Computed values

At the PBEsol ΔSCF on r2SCAN+rVV10 geometries level, a surface Hf atom (bonded to 5 O and N, and to S of the adsorbate; 1.2 Å below the adsorbate-free surface's top heavy atom) beside intact adsorbed EtSH on aminated monoclinic HfO2(001), with 3.8 bridging NH2 and 3.8 bridging OH per nm² (coverage 0.95 per nm²) (remark: its lab check passed, but had no case like this; the surface is metastable, as it has a lower form; its calibration, in a metal, may not carry over; less sure for a transition metal in a compound) shows a Hf 4f7/2 binding energy (referenced to the vacuum level of the adsorbate-free surface, calibrated to one measured line) of 20.22 eV.
At the r2SCAN ΔSCF on r2SCAN+rVV10 geometries level, a Hf atom (in C12H33HfN4; bonded to 4 N, and to 2 O of the surface) of reacted Hf(NEtMe)4 (turned into C12H33HfN4 (with H from the slab, on O)) on amorphous SiO2 with 4.1 OH per nm² (coverage 0.69 per nm²) (remark: its lab check passed, but had no case like this; one small patch, and a learned potential made the glass; the surface is metastable, as it has a lower form; its calibration, in a metal, may not carry over; other products may be lower; less sure for a transition metal in a compound) shows a Hf 4f7/2 binding energy (referenced to the vacuum level of the adsorbate-free surface, calibrated to one measured line) of 20.27 eV.